Calculated properties

r²SCAN+rVV10 run on amorphous Al2O3 with 7.2 OH per nm², surface O atom (bonded to 2 Al, and to Ti of the adsorbate; accepting an H bond from O; 2.4 Å below the adsorbate-free surface's top heavy atom) beside intact adsorbed TiCl4, coverage 0.90 per nm² (remark: one small patch, and a learned potential made the glass; the surface is metastable, as it has a lower form) finished: bond length d(O-Al) = 1.78 Å, bond length between surface O and adsorbate Ti = 2.45 Å, H···A distance as acceptor A in O–H···A = 1.53 Å